First-principles data

- tetragonal La2Zn5Sn3 [P-4m2]: DFT-PBEsol volume 22.0 Å³ per atom
- Pb4CdSe5 [Immm]: DFT (r2SCAN) volume 28.2 Å³ per atom
- trigonal Li2AgF3 [P-3m1], under 4.5 GPa: LAK volume 9.7 Å³ per atom
- rhombohedral Cd3S2Se [R3m]: r2SCAN+SOC volume 26.5 Å³ per atom